- TaMoCN (Pmm2): PW91 electronic density of states near the Fermi level (within about 0.2 eV) 0.117 states/eV per atom